Simulation summary

Crystal & Case & Functional & Remark & net Al growth per cycle at 200 °C [atoms/nm²] & net Ru growth per cycle at 200 °C [atoms/nm²] \\
\hline
thermal ALD of RuAl on Al/Ru-terminated RuAl(110) using RuH$_{2}$(PF$_{3}$)$_{4}$ and then Al(C$_{2}$H$_{5}$)$_{3}$ & doses: 10 Pa for 2 s then 100 Pa for 10 s, with 5 s purges & a mean-field microkinetic model on rev-vdW-DF2 (worse than guessing on published processes) & this model missed its lab check; growth from the precursor alone may be false; unlimited, CVD-like growth from an endless supply of gas, off the film's composition, with solid AlF3 favoured; the precursor alone deposits more if its residues can form a compound & 0.00 & 0.36 \\